Computed values

CsPO₂F₂ in #62, mobile holes (h⁺) | HSE06 + SOC (remark: The holes are so heavy that they may hop rather than move in bands, which the calculation assumes) | Seebeck coefficient α for a doping density of 1e+18/cm³ at room temperature: 797 uV/K | Seebeck coefficient α for a doping density of 1e+19/cm³ at room temperature: 598 uV/K | Seebeck coefficient α for a doping density of 1e+20/cm³ at room temperature: 400 uV/K | Seebeck coefficient α for a doping density of 1e+21/cm³ at room temperature: 199 uV/K
CaAl₁₂O₁₉ in #186 | r2SCAN meta-GGA (remark: signs depend on the cell's orientation) | piezoelectric strain constant d15: -2.8 pC/N | piezoelectric strain constant d31: -0.7 pC/N | piezoelectric strain constant d33: 3.5 pC/N